DFT-r2SCAN predicts that the Ti_Ge defect in α-quartz GeO2 (P3121) (remark: this charge state isn't settled) has a Bader charge on Ti for defect charge state q = +3 of 2.28 e and a Bader charge on Ti for defect charge state q = 0 of 2.31 e.
DFT-HSE06 predicts that interstitial H near the interface of SiO2 on Si0.75Ge0.25(001) strained to Si (2.0 Å into the amorphous SiO2 from interface 2, bonded to 1 O at charge +1, bonded to 1 H at charge -1, Fermi level at the VBM of Si0.75Ge0.25, against H2 molecules) (remark: one site in one model; the defect moves or rebonds away from this site; not checked against measurements) has a defect formation energy in charge state 0 of 1.39 eV.
ωB97X-D3(BJ) predicts that gaseous Htriaz⁻ (doublet, anion of: 1,3-diisopropyltriazene) (remark: more diffuse functions might bind the anion more; the ion is at best metastable) has a highest Hirshfeld spin population on one N atom that bears no H of 0.45 and an integrated spin density on the NH fragment (Hirshfeld partitioning) of 0.04.
r2SCAN+rVV10 predicts that an isolated slab with 12 metal-atom layers built from bulk P21/c ZrO2 in the (011) orientation (no adsorbates) (remark: the same calculation in HSE06 missed its lab check; the k-mesh can miss a band edge) has an ionization energy (IE) from the bulk VBM to the mean vacuum level of the two faces of 6.28 eV.
transition-state theory on optB88-vdW//r2SCAN+rVV10 (no better than guessing on published processes) gives the initial uptake of triethylaluminium after the inhibitor (dimethylamino)trimethylsilane (100 Pa; a layer with a one-molecule gap in each cell wherever it stays) on bare Mo(110) versus amorphous SiO2 with 4.1 OH per nm² (precursor at 10 Pa) (remark: r2SCAN+rVV10 missed its lab check on sticking probabilities; first steps on ideal surfaces, not a film's selectivity; one patch of a glass that a learned potential made; the slab has a lower form; this approach missed its lab check on selectivity; uptake on Mo(110) may be too high; uptake on SiO2 may be too high) a lg of the substrate-to-substrate uptake rate ratio, Mo(110) divided by SiO2, T = 150 °C of 0.7 and a lg of the substrate-to-substrate uptake rate ratio, Mo(110) divided by SiO2, T = 250 °C of 1.7.
DFT-PBEsol predicts that HfO2 with the monoclinic P21/c crystal structure (pinned to the (001) surface mesh of the polar phase at +2% biaxial strain, own lowest-energy film orientation) (remark: not checked against measurements) has a total energy difference with respect to the Pca2_1 ferroelectric film of -92.9 meV per formula unit.
ωB97M-V//r2SCAN+rVV10 predicts that the reaction Ru(acac)2(CO)2 → Ru(acac)2(CO)* + CO (Ru(acac)2(CO)2 = bis(acetylacetonato)dicarbonylruthenium) on β-phase Si3N4(0001) covered by 6.0 OH and 6.0 NH per nm² (A = 1.50 nm² per cell) (remark: r2SCAN+rVV10 missed its lab check on barriers; a lower path may exist; the saddle may be that of another motion; the slab has a lower form) has an Ea from the adsorbed state of 1.80 eV and a ΔE‡ relative to the separated reactants of 0.82 eV.
r2SCAN-D4//ωB97X-D3(BJ) gives gaseous PtF2 (name: platinum difluoride) (remark: the singlet is spin-contaminated, so the true gap is probably about twice this) a S–T gap E_singlet − E_triplet (without ZPVE) of 0.33 eV.
harmonic transition-state theory on RPBE//rev-vdW-DF2 predicts that the elementary step Ir(CH2CHCH2)* + * → Ir(CH2CCH2)* + H* on Ir(211) has a base-10 logarithm of the forward reaction rate constant in s⁻¹ at 200 °C of 5.0, a base-10 logarithm of the forward reaction rate constant in s⁻¹ at 300 °C of 6.4, a base-10 logarithm of the forward reaction rate constant in s⁻¹ at 400 °C of 7.4 and a log₁₀(k_−1/s⁻¹), reverse step, per site with θ = 1 for each reacting adsorbate, T = 300 °C of 5.3.
r2SCAN molecular dynamics gives the recoil ejection of SiF from the surface of F-Si(100)(2×1) with one Si-F bond on each dimer atom (SiF with 3 Si-Si bonds to the surface given a translational kick straight out along the normal, its Si starting 1.51 Å under the highest atom, in a 1.18 nm² cell at 0 K) (remark: not checked against measurements) an estimated outward translational kinetic energy of emitted SiF far from the surface, given a recoil of 8.553 eV of 0.39 eV and an estimated outward translational kinetic energy of emitted SiF far from the surface, given a recoil of 9.023 eV of 0.67 eV.
transition-state theory on optB88-vdW//r2SCAN+rVV10 predicts that the reaction OH* + BuPO3H2 → O2P(OH)Bu* + H2O (BuPO3H2 = butylphosphonic acid) on wurtzite CoO(0001) with 5.7 bridging OH per nm² (a model of cobalt's native oxide) (1.40 nm² cell, gas at 10 Pa) (remark: r2SCAN+rVV10 missed its lab check on sticking probabilities; an upper limit; no saddle was found; this method nearly closes the oxide's gap; with estimated vibrations) has a log10 of the site-normalized net reaction rate in s⁻¹ at 150 °C, with competing channels neglected of 4.3, a log10 of the site-normalized net reaction rate in s⁻¹ at 250 °C, with competing channels neglected of 4.3, a log10 of the site-normalized net reaction rate in s⁻¹ at 350 °C, with competing channels neglected of 4.3 and a log10 of the site-normalized net reaction rate in s⁻¹ at 450 °C, with competing channels neglected of 4.2.
HSE06 on r2SCAN+rVV10 geometries predicts that anatase-type TiO2 with Si occupying 2 of the Ti sites in 8 formula units (SG C2/m, 1 SQS cell, unstressed) (remark: not checked against measurements) has a theoretical energy band gap of 3.49 eV.
DFT-PBEsol predicts that w-AlN:La with La at 16.7% of cation sites ((0001) film, -2% biaxial strain, one Al40La8N48 SQS, single-domain) (remark: not checked against measurements) has an e33 of 1.02 C/m2, an e31 of -0.73 C/m2, an e15 of -0.74 C/m2 and a substrate-clamped piezoelectric coefficient (e31,f) of -1.08 C/m2.
ωB97M-V//ωB97X-D3(BJ) predicts that the electron-attachment-induced fragmentation of vapor-phase RuCl(OH) into Ru(OH)⁻ and neutral Cl (remark: not checked against measurements; a ground state's spin is unsure) has a thermodynamic threshold energy at 0 K of 3.28 eV.
transition-state theory on r2SCAN+rVV10 gives the reaction H2O(g) → OH* + H* (dissociative adsorption; OH goes to the Si atom and H to the Ge atom) at neighbouring atoms of two dimers in one row (bare Si and bare Ge) on clean Si(001)-2×1 (2.36 nm² cell) (remark: this method missed its lab check on barriers; the adsorbed state is at another site; the path was followed in a higher electronic state) a log10(k/s⁻¹) from the adsorbed state at 400 °C of 9.6, a log10(k/s⁻¹) from the adsorbed state at 600 °C of 10.2, a log10(k/s⁻¹) from the adsorbed state at 800 °C of 10.6 and a log10(k/s⁻¹) from the adsorbed state at 1000 °C of 10.9.
ωB97X-D3(BJ) predicts that gaseous FeCl2(CO)3 (name: tricarbonyldichloroiron) (remark: a ground state's spin is unsure) has a Fe(center)–Cl(ligand) distance of 2.225 Å, a shortest center-to-ligand Fe-C distance of 2.164 Å, a largest Fe–C separation between centre and ligand of 2.346 Å, a narrowest C–Fe–C angle of 96 deg, a max. bond angle C-Fe-C of 169 deg and a smallest carbon–iron–chlorine angle of 89 deg.